Formula  Symmetry  Theory  Result
monoclinic Tl2BaSn2Se4  C2/m  r2SCAN+rVV10  mean Bader charge (Tl) 0.52 e; mean Bader charge (Ba) 1.41 e; mean Bader charge (Sn) 0.72 e; mean Bader charge (Se) -0.97 e
hexagonal Mg5In  P-62m  DFT (r2SCAN)  mean Bader charge (In) -3.18 e
MgIn8  I4/mmm  DFT (r2SCAN)  mean Bader charge (Mg) 1.39 e; mean Bader charge (In) -0.17 e
tetragonal Pd6InSb  P4/mmm  DFT (r2SCAN)  mean Bader charge (Pd) -0.25 e; mean Bader charge (In) 0.83 e; mean Bader charge (Sb) 0.69 e